When Ba4SrBr10 in I4/m is calculated with r²SCAN+rVV10, the ab-plane hole mass is 1.0 m₀ and the mh* along c is 1.0 m₀. We ran r²SCAN on Li2ClF in P4/nmm and found that its ab-plane hole mass is 1.3 m₀ and its mh* along c is 38 m₀. We ran r²SCAN on RaPbZrTiO6 in P4mm and found that its ab-plane hole mass is 1.2 m₀. We ran r²SCAN+rVV10 on K3Y3PuS8 in R-3m and found that its ab-plane hole mass is 1.5 m₀ and its mh* along c is 9.9 m₀. When BiRuS in P21/c is calculated with r²SCAN, the effective mass of holes at 9° to the a-axis is 0.51 m₀, the b-axis hole effective mass is 0.76 m₀ and the hole effective mass at 9° from the c* axis is 1.4 m₀. When Ba4Ti2IrO10 in Cmce is calculated with r²SCAN, the mh* along c is 25 m₀. We ran r²SCAN on Ag3Sb3O6(PO4)2 in P21/c and found that its hole mass 6° off [10−1] is 9.9 m₀, its b-axis hole effective mass is 15 m₀ and its hole effective mass at 28° from the normal to the bc plane is 16 m₀. We ran r²SCAN+rVV10 on C15H17Cl2NO in Cc and found that its mh* along c is 8.3 m₀. When Ba2Cu(PO4)2 in C2/m is calculated with r²SCAN, the effective mass of holes at 7° to the a-axis is 8.7 m₀, the b-axis hole effective mass is 17 m₀ and the hole effective mass at 7° from the c* axis is 32 m₀. We ran r²SCAN on CsHS2O6F2 in C2/c and found that its hole effective mass mh* at 2° from [001] is 9.3 m₀ and its hole effective mass at 2° from the normal to the bc plane is 17 m₀. When alpha-lithium alanate is calculated with r²SCAN, the hole effective mass mh* at 12° from [001] is 0.73 m₀, the b-axis hole effective mass is 1.0 m₀ and the hole effective mass at 12° from the normal to the bc plane is 2.3 m₀. When Rb2BeGeCl6 in R3m is calculated with r²SCAN+rVV10, the ab-plane hole mass is 3.2 m₀ and the mh* along c is 2.0 m₀.